{"compound": "pristine W(110)", "system": "tetrakis(tert-butoxo)hafnium adsorbed on a full inhibitor layer of butylphosphonic acid (bound by BuPO3H2 → PC4H10O3* + ½ H2; 5.4 per nm²), less one molecule per cell,, in-plane cell area 1.48 nm²", "method": "r2SCAN+rVV10", "remark": "not checked against measurements; the reference layer relaxed to a lower form", "ΔE_ads for the molecularly adsorbed state (negative = stable) [eV]": -0.86}
{"compound": "wurtzite Al0.75Sc0.25N with Mg on 12.5% of the cation sites and compensating vacancies on 4.17% of the N sites", "system": "stress-free, one quasi-random Al30Sc12Mg6N46 cell, lowest unconstrained path found for polarization reversal in 48 formula units", "method": "HSE06 on r2SCAN+rVV10 geometries", "remark": "not checked against measurements", "ferroelectric switching barrier [meV per formula unit]": 36.7}